Calculated properties

With DFT-LDA, we obtain for Ba4S3O (space group Pm-3m) (remark: doubtful: the cell and its end members may not have kept one structure) a mixing enthalpy with respect to Fm-3m BaS and Fm-3m BaO of 148.5 meV/atom.